At the r2SCAN+rVV10 level, AgBa2P(110) (Fm-3m) shows a surface energy γ of 0.64 J m⁻².

At the GGA-PBEsol level, CdCa3O (Pm-3m) shows a mass density of 3.67 g/cm³, an E_hull (compound itself excluded from the hull) of 24 meV/atom and a D(EF) of 0.58 per eV per atom.